{"formula": "rutile magnesium difluoride", "case": "S-for-F substitution (S_F)", "xc": "r2SCAN", "shortest S–Mg separation, defect charge -1 [angstrom]": 2.25, "off-center displacement of S (charge state -1) [angstrom]": 0.62}